Calculated properties

compound, symmetry, case, theory, remark, result, experimental value
ordered In₀.₆Ga₀.₄Te, I4/mmm, "(001) face, 15.0 Å film", r2SCAN meta-GGA, -, computed band gap 0.00 eV, -
WMo2S5Te, -, sheet, TASK, -, computed widest gap near the Fermi level 1.779 eV; computed gap between filled and empty levels 1.779 eV, -
Zn₂Cd₂Se₃Te, R3m, -, SevenNet-0 (machine-learned potential), -, bulk modulus 46 GPa, -
orthorhombic perovskite OsNaO₃, -, "(100) face, 5.4 Å film", DFT (PBEsol), -, density of states within about 0.4 eV of the Fermi level 0.627 states/eV per atom, -
Sc₅Sb₃S, P6₃/mcm, -, HSE06 hybrid DFT, -, energy of formation -1.28 eV/atom, -
GaPd₄Y₅, P4/mmm, "neutral interstitial B, 40-atom cell", r2SCAN meta-GGA, -, density of states within about 0.4 eV of the Fermi level 0.554 states/eV per atom, -
HgS, Pmmn, -, r2SCAN meta-GGA, doubtful, energy of formation -0.13 eV/atom, "HgS (α (cinnabar), P3121): formation enthalpy -58.2 kJ/mol (298 K)"
Cu₂NiSr, R3m, "(112̄0) face, 6.2 Å film", HSE06 hybrid DFT, -, work function 3.31 eV, -
Mg₄Ca₃, P6₃/m, "(0001) face, 8.2 Å film", HSE06 hybrid DFT, -, work function 3.33 eV, -
Sc2BiSe, R3m, "(11-20) surface, 5.8 Å film", DFT (PBEsol), -, surface energy 0.95 J/m2, -
HfGa₂Cd₃O₈, Cm, "neutral O vacancy defect (site 4 of 8), 28-atom cell, from the pure elements", TM, doubtful: it includes the strain energy of another functional's geometry, defect formation energy 2.18 eV, -
Al₃CoNb₂, -, "slab cut parallel to the (101̄0) plane, about 13 Å thick (on the ordered crystal's own axes), with Ru for the outermost Al", DFT (PBEsol), -, work function 4.39 eV, -